NH2/NH-terminated β-Si3N4(0001) (6.0 NH2 nm⁻², 6.0 NH nm⁻²), band of the scissor of NH2 bonded to Si (6 modes per cell) at the reacting site before the step N-MoF5* + NH3 → N-MoF4(NH2)* + HF (earlier: MoF6 binds at N-H and loses F as HF; one surface proton had also moved), 1.5 nm² cell | r²SCAN+rVV10 (remark: not checked against measurements) | infrared band strength per cell for out-of-plane polarisation 150 km/mol
α-cristobalite SiO2(101) with 4.9 single silanols per nm², band of the antisymmetric deformation of CH3 bonded to N (4 modes per cell) at the reacting site after the step O-H* + SiMe2(NMe2)2 → O-SiMe2(NMe2)* + HNMe2, 1.6 nm² cell | r²SCAN+rVV10 (remark: not checked against measurements; the product may have lower forms) | infrared band strength per cell for out-of-plane polarisation 9.8 km/mol
bare monoclinic HfO2(-111), band of the symmetric N-C stretch of CH3 bonded to N (mixed with the rock of CH3 bonded to N; one mode per cell) at the reacting site after the step SiMe3(NMe2) → SiMe3* + NMe2*, 1.3 nm² cell | rev-vdW-DF2 (remark: not checked against measurements; the product may have lower forms) | infrared band strength per cell for out-of-plane polarisation 45 km/mol
otherwise H-covered Si(001)-2×1, band of the antisymmetric C-H stretch of CH3 bonded to Ge (2 modes per cell) at the reacting site after the step SiH3CH3(g) → SiH3* + CH3* (at the two atoms of one dimer (bare Ge and bare Ge)), 2.4 nm² cell | GGA-PBEsol (remark: not checked against measurements; the product may have lower forms; rough, from few k-points) | IR intensity per cell summed over both in-plane directions 1.4 km/mol
clean Cu(111) surface, band of the antisymmetric Hf-Cl stretch of Cl bonded to Hf (2 modes per cell) at the reacting site after the step HfCl4 → HfCl3* + Cl*, 0.9 nm² cell | rev-vdW-DF2 (remark: not checked against measurements; the product may have lower forms) | infrared band strength per cell for out-of-plane polarisation 0.0 km/mol
GaN(0001) with three NH2 and one NH3 per four surface Ga atoms (one adsorbate on each), band of the torsion of NH2 bonded to Ga (mixed with the Ga-N stretch of NH2 bonded to Ga; the 2nd highest in wavenumber of 4 such; 2 modes per cell), 1.0 nm² cell | r²SCAN+rVV10 (remark: not checked against measurements; the slab has an unscreened polarization field) | infrared band strength per cell for out-of-plane polarisation 0.1 km/mol
α-Al2O3(0001) (hydroxylated, bridging OH: 15.3 nm⁻²), band of the bend of OH bonded to two Al (the 2nd highest in wavenumber of 3 such; 2 modes per cell) at the reacting site before the step O-H* + MoCl5 → O-MoCl4* + HCl, 1.4 nm² cell | rev-vdW-DF2 (remark: not checked against measurements; less sure, as it couples to atoms that were held) | infrared band strength per cell for out-of-plane polarisation 1.2 km/mol
H-covered Ge(001)-2×1, with its top layer of Si, band of the scissor of SiH2 bonded to two Ge (2 modes per cell) at the reacting site before the step H* + H* → H2(g) (with both atoms from the first of two neighbouring top atoms that aren't dimerised (SiH-H and SiH-H); each site atom also has an outer H), 2.6 nm² cell | rev-vdW-DF2 (remark: not checked against measurements) | infrared band strength per cell for out-of-plane polarisation 26 km/mol
AlN(0001) with three OH and one H2O per four surface Al atoms (one adsorbate on each), band of the O-H stretch of hydrogen-bonded OH2 bonded to Al (the 3rd highest in wavenumber of 6 such; one mode per cell), 1.0 nm² cell | r²SCAN+rVV10 (remark: not checked against measurements; the slab has an unscreened polarization field; noisy force constants) | infrared band strength per cell for out-of-plane polarisation 4.4 km/mol
clean Si0.25Ge0.75(001)-2×1, band of the antisymmetric deformation of GeH3 bonded to Si (2 modes per cell) at the reacting site after the step GeH4(g) → GeH3* + H* (at the two atoms of one dimer (bare Si and bare Si)), 2.5 nm² cell | rev-vdW-DF2 (remark: not checked against measurements; the product may have lower forms) | infrared band strength per cell for out-of-plane polarisation 2.3 km/mol
hydroxylated monoclinic ZrO2(-111), with 2.3 terminal OH, 2.3 bridging OH and 2.3 H2O per nm², band of the bend of OH bonded to two Zr (the lower in wavenumber of 2 such; 3 modes per cell), 1.3 nm² cell | GGA-PBEsol (remark: not checked against measurements) | infrared band strength per cell for out-of-plane polarisation 110 km/mol
diamond (111) face with all top-layer carbon atoms singly terminated by hydrogen, band of the symmetric Hf-Cl stretch of Cl bonded to Hf (one mode per cell) at the reacting site after the step C-H* + HfCl4 → C-HfCl3* + HCl, 0.9 nm² cell | GGA-PBEsol (remark: not checked against measurements; the product may have lower forms; less sure, as it couples to atoms that were held; rough, from few k-points) | IR intensity per cell summed over both in-plane directions 1.0 km/mol